GaY<sub>2</sub>N<sub>3</sub> [No. 156]; PBEsol; calculated largest E<sub>g</sub> near the Fermi energy: 0.945 eV; calculated electronic gap between occupied and empty levels: 0.945 eV